Computed values

zinc-blende SiC, complex of an oxygen dopant on a carbon site and interstitial hydrogen, 3C polytype, charge +1, C2v symmetry by PBEsol at r2SCAN's lattice => ⟨d(H–Si)⟩ (defect H, 2 neighbors, 90-site cell, 1 k-point) 1.624 Å, ⟨d(O–Si)⟩ (defect O, 2 neighbors, 90-site cell, 1 k-point) 1.739 Å